DFT results

Fe$_{4}$Co$_{3}$PtNi$_{2}$ (Amm2, no. 38), (010) face, 7.2 Å film by r²SCAN (remark: doubtful: it includes the strain energy of another functional's geometry) -> specific surface energy 2.38 J/m²
MnFe$_{4}$Co (P3m1, no. 156), (11-20) face, 7.3 Å film by GGA-PBEsol (remark: doubtful) -> specific surface energy 3.38 J/m²